Calculated properties

Task: estimate the r2SCAN+U+rVV10 result for ZnMn$_{3}$O$_{2}$Cl$_{4}$ [C2].
Answer: energy of formation -1.63 eV/atom

Q: What does r2SCAN+U give for AlCrF6 [R-3]?
A: The density is 3.58 g/cm³ and the energy above competing phases is 6 meV/atom.

Task: estimate the r2SCAN+U result for Na$_{2}$Fe$_{2}$O$_{5}$ [Pbam].
Answer: energy of formation -1.46 eV/atom

Q: What does r2SCAN+rVV10 give for SrSnF$_{6}$ [R-3]?
A: The density is 4.12 g/cm³, the energy above competing phases is 32 meV/atom and the cohesive energy is 4.69 eV/atom.

Q: What does r²SCAN give for La3Sn2Si [Cmcm]?
A: The density is 6.25 g/cm³.

Task: estimate the r2SCAN+U+rVV10 result for Ca2Cr2O5 [Ima2].
Answer: density 4.02 g/cm³

Task: estimate the r²SCAN result for Lu$_{2}$ScAu$_{2}$ [P4/mbm].
Answer: largest atomic moment 0.35 μB, magnetisation 0.11 T, size of the spin polarisation at Fermi level 16 % and lead of parallel spins over the best other order 6 meV per magnetic atom

Task: estimate the r²SCAN result for Be2TcN3 [P63/mmc].
Answer: computed band gap 0.48 eV